Computed values

Q: What does PBEsol on HSE06 geometries give for a titanium–silicon defect pair (Ti_{Hf}–Si_{Hf}) in hafnon (HfSiO4) (charge +1, spin 1/2, about C1 symmetry, nucleus: Si with 4 O at 1.56 to 1.68 Å, 1.68 Å from the atom with the most spin)?
A: The integrated spin magnetization in the atom's Voronoi volume is -0.010 electrons.

Q: What does ωB97M-V//ωB97X-D3(BJ) give for the reactant adduct in the vapor-phase protolysis step PtF6 + CH3CH2OH → Pt(CH3CH2O)F5 + HF (triplet state) (remark: not checked against measurements; strong spin-orbit coupling is left out)?
A: The enthalpy relative to the separated reactants at 298 K is -177.4 kJ mol⁻¹.

Q: What does HSE06 on r2SCAN+rVV10 geometries give for cubic zinc-blende AlN with 4.17% of the cations substituted by Be and 4.17% by Zr (0 GPa, Al44Be2Zr2N48 quasirandom supercell, single configuration) (remark: this method missed its lab check)?
A: The calculated electronic band gap (counting any defect levels) is 3.84 eV.

Task: estimate the BEEF-vdW on rev-vdW-DF2 geometries result for an ordered monolayer of the carboxylic acid C12H25NO2 (R-COOH → RCOO* + ½ H2, R = 11-aminoundecyl) on clean RuAl(110) surface (coverage 3.19 molecules nm⁻², 2 per surface cell) (remark: this kind of calculation missed its lab check; r2SCAN+rVV10's magnetism here may be an artefact; such changes were mostly too negative).
Answer: work function change upon coating -1.71 eV

Q: What does RPBE ΔSCF on r2SCAN+rVV10 geometries give for a surface N atom (bonded to 4 Ta, and to B of the adsorbate; 0.3 Å above the adsorbate-free surface's top heavy atom) beside intact adsorbed BF3 on uncovered, distorted (100) face of TaN in its cubic phase (coverage 0.65 × 10¹⁴ cm⁻²) (remark: its lab check passed, but had no case like this; the thin slab distorts; the surface is metastable, as it has a lower form; the slab is probably too thin, so it may be 0.4 eV off)?
A: The EB(N 1s) (EF = 0, calibrated to one experimental line) is 397.85 eV and the EB(N 1s) − EB(substrate N 1s) is -0.60 eV.

Task: estimate the HSE06 ΔSCF on r2SCAN geometries result for a Zn atom (neighbours O at 1.91 and 1.94 Å; H at 1.55 Å; nearest metal Zn at 2.95 Å; 1.55 Å from the defect) at an O vacancy with one H 2.1 Å away (charge -1; as H on metal; the missing O was bonded to 1 Ga and 3 Zn; the metals nearest to the vacant site are Ga at 1.7 Å, Zn at 1.8 Å, Zn at 2.0 Å, Zn at 2.6 Å and Zn at 2.7 Å) in amorphous InGaZnO4 cooled from the melt at 270 K/ps (remark: not checked against measurements; a learned potential made the glass; it may ionize in a larger cell; metals trap two of the electrons, and in HSE06 such forms are almost never as stable as charge +1; includes a lasting rearrangement of the glass; without the cell's charged background, about 0.2 eV higher per unit of positive charge).
Answer: Zn 2p core-level shift (CLS) from the mean Zn binding energy in the pristine film 0.08 eV

Q: What does r²SCAN give for lanthanum and niobium co-doped HfO2, antipolar orthorhombic phase (Pbca), at 6.25% and 6.25% of cation sites, respectively (0% biaxial strain relative to the polar phase's (001) plane, lowest-energy orientation for this phase, one Hf28La2Nb2O64 SQS cell) (remark: not checked against measurements)?
A: The energy referenced to the polar Pca21 film is -10.3 meV per formula unit.

Q: What does r2SCAN on HSE06 geometries give for a tungsten–fluorine defect pair (W_{Hf}–F_{O}) in ordered Hf0.5Zr0.5O2 (space group Pc, monoclinic) (polar orthorhombic phase, Hf and Zr in alternate (001) planes, charge -1, spin 1, on the O site with 2 Hf and 1 Zr at a mean 2.11 Å, about C1 symmetry, nucleus: Zr with 7 O at 2.04 to 2.28 Å, 3.39 Å from the atom with the most spin) (remark: hardly checked against measurements for such a metal; the isotropic part lacks core polarization; in a test radical the isotropic part was over 25% off the all-electron value)?
A: The ⁹¹Zr anisotropic hyperfine coupling constant b (A∥ = a + 2b) is 0.49 MHz.

Task: estimate the r2SCAN+rVV10//rev-vdW-DF2 result for the reaction MoCp2Cl2* → MoCpCl2* + (Cp)* on Mo(110) precovered with 9.1 NH per nm² (slab cell with a surface area of 1.75 nm²) (remark: the same calculation in rev-vdW-DF2 missed its lab check on clean surfaces' barriers; the layer has a lower arrangement that the search missed; the layer rearranges into a higher form than its reference, and a lower one may exist; the clean surface's value is doubtful; the clean surface was searched harder than the layer; only an estimate, as no saddle converged; it binds differently on the clean surface).
Answer: change in apparent activation energy relative to the clean surface, both measured from the gas phase 2.03 eV

Task: estimate the r²SCAN result for an O atom (bonded to 3 In and 1 Ga; 2.58 Å from the defect) at an O vacancy holding one H (charge +1; as H on metal; the missing O was bonded to 2 In and 1 Ga; nearest metals Ga at 1.9 Å, In at 2.1 Å, In at 2.4 Å, Ga at 3.0 Å and In at 3.1 Å) in amorphous indium-gallium oxide (2:1 In:Ga) (remark: not checked against measurements; a learned potential made the glass; without the cell's charged background, about 0.2 eV higher per unit of positive charge; with the core hole its sign may differ).
Answer: initial-state O 1s core-level shift (CLS) from the mean O binding energy in the defect-free film 0.48 eV and initial-state chemical shift of the O 1s XPS binding energy from the same atom's defect-free value 0.30 eV

Task: estimate the r2SCAN+rVV10 result for acetic acid adsorbed on bare Si(111), with adatoms and rest atoms (2×2) (molecular adsorption, coverage 0.65 nm⁻²) (remark: at best metastable, as a reacted form is lower in r2SCAN+rVV10; a bond of the surface opens).
Answer: vacuum level shift ΔE_vac due to adsorption -0.34 eV

Task: estimate the harmonic transition-state theory on rev-vdW-DF2 result for the loss of one H atom from adsorbed CHNCH to the Pt(111) surface, leaving CHNC* and H* (remark: this method missed its lab check on barriers).
Answer: log10(kf/s⁻¹) at 200 °C 5.0, log10(kf/s⁻¹) at 300 °C 6.5, log10(kf/s⁻¹) at 400 °C 7.5 and common logarithm of the rate constant of the back reaction in s⁻¹ per site, at 300 °C and unit coverages 6.9

Q: What does harmonic transition-state theory on optB88-vdW//rev-vdW-DF2 give for the reaction SiHCl3* → SiCl3* + H* on Ni-terminated δ-Ni2Si(100) (axes b < a < c) precovered with 5.7 CO per nm² (slab cell with a surface area of 1.05 nm²) (remark: the same calculation in rev-vdW-DF2 missed its lab check on clean surfaces' barriers; the layer rearranges into a higher form than its reference, and a lower one may exist; it may split as it lands; may be too fast, as any rise to the separated fragments isn't counted)?
A: The log10(kf/s⁻¹) at 200 °C is 12.1, the log10(kf/s⁻¹) at 300 °C is 12.4 and the log10(kf/s⁻¹) at 400 °C is 12.5.

Task: estimate the r2SCAN+rVV10 result for CO adsorbed on H-terminated diamond(111) (one H per surface C) (molecular adsorption, coverage 1.14 nm⁻²).
Answer: distortion energy of the surface on adsorption 0.00 eV, adsorbate strain energy (distortion/interaction analysis) 0.00 eV, interaction energy of the strained adsorbate and surface in the distortion/interaction analysis -0.10 eV, change in nonlocal dispersion energy on adsorption -0.08 eV, ZPE change on adsorption 0.01 eV and maximum harmonic frequency of the adsorbate 2186 cm^-1

Q: What does rev-vdW-DF2 give for CH3CCHC(ads) on Ni2Al3(10-11) with Al termination?
A: The smallest bond length between C of the adsorbate and Al of the surface is 1.98 angstrom, the max. C-C bond length (adsorbate) is 1.50 angstrom and the C–H bond length in the adsorbate is 1.10 angstrom.

Q: What does HSE06 on r2SCAN geometries give for an In atom (neighbours O at 2.11, 2.18, 2.18 and 2.20 Å; H at 1.79 Å; nearest metal Ga at 2.82 Å; 1.79 Å from the defect) at interstitial H (charge -1; as H on metal; nearest metals In at 1.8 Å, In at 2.1 Å, Ga at 2.7 Å, Ga at 2.8 Å and In at 3.2 Å) in amorphous In-Ga-Zn oxide (In:Ga:Zn = 2:3:1) (remark: such values missed their lab check, which had only other elements; a learned potential made the glass; the structure isn't a minimum in HSE06; usually not the lowest form at this charge; includes a lasting rearrangement of the glass)?
A: The indium-115 quadrupolar coupling C_Q is 199 MHz and the quadrupole asymmetry parameter η is 0.03.

Task: estimate the r2SCAN+rVV10//rev-vdW-DF2 result for the reaction Rh(EtCp)(cod)* → Rh(cod)* + (EtCp)* on Rh(111) precovered with 7.6 O per nm² (1.57 nm² cell, cod: 1,5-cyclooctadiene) (remark: the same calculation in rev-vdW-DF2 missed its lab check on clean surfaces' barriers; includes a transfer of charge that depends on the cell, and is probably overstated; the layer has a lower arrangement that the search missed; the layer rearranges into a higher form than its reference, and a lower one may exist; the search may have missed a lower arrangement of the layer; the saddle is mainly another motion than the bond's breaking; the slab's lower magnetic state isn't used).
Answer: ETS − EIS, with the adsorbed reactant as initial state 0.96 eV

Task: estimate the r²SCAN result for Si on B's site in ZrB2 (space group P6/mmm) (remark: not checked against measurements; may not be converged with the cell's size).
Answer: dissolution energy of Si with elemental bulk Si and B as reference states 2.20 eV

Task: estimate the RPBE//rev-vdW-DF2 result for W(CO)3(ads) → W(CO)2(ads) + CO(ads) on W(110) (remark: this method puts whole depositions too far uphill).
Answer: ΔE of reaction with adsorbates at infinite separation -0.16 eV

Q: What does optB88-vdW on rev-vdW-DF2 geometries give for an ordered monolayer of the phosphonic acid C6H7O3P (R-PO(OH)2 → RPO3H* + H*, R = phenyl, H* on a surface anion) on bare Ga2O3(010) in its β phase (coverage 2.91 molecules nm⁻², 2 per surface cell) (remark: not checked against measurements; the uncoated surface has a lower, rebuilt form; protons moved, so the layer isn't quite the equation's product; includes a rearrangement of the surface)?
A: The ΔE_rxn per molecule (vs uncoated surface + gas, negative if favourable) is -4.30 eV.

Q: What does HSE06 ΔSCF on r2SCAN+rVV10 geometries give for a C atom (bonded to 2 H and 2 F) of intact adsorbed CH2F2 on amorphous HfO2 with 6.7 OH per nm² (coverage 0.84 per nm²) (remark: not checked against measurements; one small patch, and a learned potential made the glass; less sure, as electrons probably drifted into a level that the hole pulls down)?
A: The binding-energy shift ΔEB of the C 1s level from that of C bound to 2 H and 2 F in gaseous CH2F2 is -1.37 eV.

Task: estimate the transition-state theory on HSE06-D3(BJ)//r2SCAN+rVV10 result for the reaction O-Mn(EtCp)* + H2O → O-Mn(OH)* + EtCpH (co-reactant's ligand exchange; following O-H* + Mn(EtCp)2 → O-Mn(EtCp)* + EtCpH; the grafted Mn is bonded to one O and one OH of the surface) on hydroxylated α-cristobalite SiO2(101) with 4.9 single silanols per nm² (in-plane supercell area 1.63 nm²) (remark: r2SCAN+rVV10 missed its lab check on barriers; the products lie above the transition state).
Answer: log10 of the rate constant in s⁻¹ from the adsorbed state at 300 °C 7.1 and log10 of the rate constant in s⁻¹ from the adsorbed state at 400 °C 7.8

Task: estimate the r2SCAN+rVV10 result for O-deficient, Mg-doped monoclinic HfO2 (P21/c), 6.25% of cation sites holding Mg and 3.12% of O sites empty for charge neutrality (+2% biaxial strain relative to the polar phase's (111) plane, lowest-energy orientation for this phase, one Hf30Mg2O62 SQS cell) (remark: not checked against measurements).
Answer: energy referenced to the polar Pca21 film 0.7 meV per formula unit

Q: What does r²SCAN give for an O atom (bonded to 1 Ga and 2 Zn; 3.74 Å from the defect) at an O vacancy (charge +2; the missing O was bonded to 2 Ga and 1 Zn; nearest metals Ga at 1.9 Å, Zn at 2.6 Å, Ga at 2.6 Å, Ga at 3.3 Å and Zn at 3.4 Å) in non-crystalline In–Ga–Zn oxide with [In]:[Ga]:[Zn] = 1:3:2 (remark: such values missed their lab check; a learned potential made the glass)?
A: The ¹⁷O quadrupolar coupling constant C_Q is 4.96 MHz and the quadrupole asymmetry parameter η is 0.23.

Q: What does r2SCAN+rVV10 give for the reaction O-Al(OiPr)2* + H2O → O-Al(OH)(OiPr)* + iPrOH (co-reactant's ligand exchange; following O-H* + Al(OiPr)3 → O-Al(OiPr)2* + iPrOH; the grafted Al is bonded to one O and two OH of the surface) on (0001)-oriented α-Al2O3 with a hydroxylated surface, 15.3 bridge-bonded OH per nm² (in-plane supercell area 1.37 nm²)?
A: The TS distance between the H and O atoms that become bonded is 1.16 angstrom, the TS distance between the Al and O atoms that become bonded is 1.93 angstrom, the R(O-H) in the transition-state geometry, bond broken is 1.27 angstrom, the R(Al-O) in the transition-state geometry, bond broken is 2.05 angstrom and the lower bound on the magnitude of the imaginary frequency at the transition state is 604 cm^-1.

Task: estimate the DD-r2SCAN result for a fluorine–vacancy defect pair (F_{i}–V_{In}) in cubic In2O3 (6-fold O-coordinated In site, mean distance 2.19 Å, total magnetic moment 2 μB for q = 0 and 1 μB for q = -1) (remark: the same atoms are lower as another defect; one charge is never the lowest (negative U); such values missed their lab check).
Answer: ΔE_rel at q = 0, initial geometry q = -1 1.51 eV, electron–phonon coupling strength (Huang–Rhys factor) in charge state 0, from the geometry of charge state -1 50, effective vibrational energy ħΩ of the charge 0 state along the 0/-1 configuration coordinate 28 meV and effective vibrational energy ħΩ of the charge -1 state along the 0/-1 configuration coordinate 33 meV

Task: estimate the r²SCAN result for Ge substituting for Al at an a-type threading edge dislocation (TED) in AlN (space group P63mc, hexagonal) (Burgers vector 1/3⟨11-20⟩, line along [0001], glide plane (1-100), core structure: 4 ring, one defect per 10.0 Å of line) (remark: not checked against measurements).
Answer: charge transition level ε(+1/0) at the dislocation core, relative to the bulk VBM 1.86 eV, charge transition level ε(0/-1) at the dislocation core, relative to the bulk VBM 2.03 eV and +1/-1 charge-state transition energy in the bulk crystal, away from the dislocation, referenced to the bulk valence band edge 4.15 eV

Q: What does r2SCAN+rVV10 give for the reaction H2S(g) → SH* + H* (dissociative adsorption; SH goes to the Al atom and H to the Sb atom) at two bonded surface atoms (bare Al and bare Sb) on clean AlSb(110) (1.61 nm² cell)?
A: The length of the newly formed S-Al bond in the product is 2.20 angstrom and the length of the newly formed H-Sb bond in the product is 1.78 angstrom.

Q: What does HISS give for an interstitial hydrogen atom (H_{i}) in rutile TiO2 (space group P42/mnm, tetragonal) (net magnetization 0 μB (q = +1), 1 μB (q = 0)) (remark: depends on the cell's size; this method missed its lab check)?
A: The (+1/0) donor level above the valence band is 3.41 eV and the (+1/0) donor level below the conduction band is 0.75 eV.

Task: estimate the r2SCAN+rVV10 result for a CuYP2Se6 monolayer isostructural with monolayer CuInP2S6 (1×2 supercell search minimum, cell fixed to the polar form, space group P21) (remark: not checked against measurements; only roughly relaxed, and may have returned to the polar or another known form).
Answer: E_rel (reference: polar phase) -50 meV per 10-atom cell, magnitude of the dipole potential step across it 0.00 V and thickness from atomic positions (z_max − z_min) 4.32 angstrom

Q: What does r²SCAN give for an O atom (bonded to 4 Zn; 1.69 Å from the defect) at an O vacancy (charge +2; the missing O was bonded to 1 In and 3 Zn; nearest metals Zn at 1.7 Å, Zn at 1.9 Å, Zn at 2.5 Å, In at 2.7 Å and Zn at 3.3 Å) in amorphous In-Zn oxide (In:Zn = 1:5) (remark: not checked against measurements; a learned potential made the glass; includes a lasting rearrangement of the glass; without the cell's charged background, about 0.2 eV higher per unit of positive charge; with the core hole its sign may differ)?
A: The initial-state O 1s core-level shift (CLS) from the mean O binding energy in the defect-free film is 0.56 eV and the initial-state chemical shift of the O 1s XPS binding energy from the same atom's defect-free value is 0.37 eV.

Task: estimate the B3LYP-D4/C-PCM with no outer waters result for the aqueous [Ru(H2PO4)2(OH)(H2O)3] complex (octahedral, doublet, ligand bound by 2 phosphoryl O, protonated at phosphoryl O ×4; ligand, in any protonation state: phosphate).
Answer: largest harmonic wavenumber 3784 cm^-1